| crystal | space group | functional | result |
|---|---|---|---|
| La2SiO5 | #14 | r2SCAN meta-GGA | average phonon frequency of the La atoms 134 cm⁻¹; average phonon frequency of the Si atoms 568 cm⁻¹; average phonon frequency of the O atoms 429 cm⁻¹ |
| ZrWO4 | #141 | r²SCAN+U | average phonon frequency of the Zr atoms 207 cm⁻¹; average phonon frequency of the W atoms 170 cm⁻¹; average phonon frequency of the O atoms 477 cm⁻¹ |
| Ba6Ru3O14 | P3 | r2SCAN meta-GGA | average phonon frequency of the Ba atoms 97 cm⁻¹; average phonon frequency of the Ru atoms 219 cm⁻¹; average phonon frequency of the O atoms 351 cm⁻¹ |
| MnSnTe2 | #166 | r²SCAN+rVV10 | average phonon wavenumber 91 cm⁻¹; equivalent Debye temperature for the first phonon frequency moment 175 K; widest phononic band gap 0 cm⁻¹; E_ZPE 17.0 meV per atom; specific heat capacity at constant volume cV (T = 298 K) 0.229 J/(g K) |
| ScCoC2 | P4/nmm | r2SCAN meta-GGA | average phonon frequency of the Sc atoms 248 cm⁻¹; average phonon frequency of the Co atoms 265 cm⁻¹; average phonon frequency of the C atoms 589 cm⁻¹ |
| K3Ho(PO4)2 | #11 | r2SCAN meta-GGA | average phonon frequency of the K atoms 144 cm⁻¹; average phonon frequency of the Ho atoms 129 cm⁻¹; average phonon frequency of the P atoms 645 cm⁻¹; average phonon frequency of the O atoms 484 cm⁻¹ |
| In2Ga3As3S3 | #25 | r²SCAN+rVV10 | average phonon frequency of the In atoms 122 cm⁻¹; average phonon frequency of the Ga atoms 179 cm⁻¹; average phonon frequency of the As atoms 189 cm⁻¹; average phonon frequency of the S atoms 237 cm⁻¹ |
| PbAlO(BO3) | Pnma | r2SCAN meta-GGA | average phonon frequency of the Pb atoms 95 cm⁻¹; average phonon frequency of the Al atoms 407 cm⁻¹; average phonon frequency of the B atoms 905 cm⁻¹; average phonon frequency of the O atoms 517 cm⁻¹ |